Computed values

Calculations on a slab cut parallel to the (0001) plane of tantalum digermanide (TaGe₂) (thickness ≈ 9 Å, Si substituted for the outermost Ge) with r²SCAN yield a work function of 4.48 eV.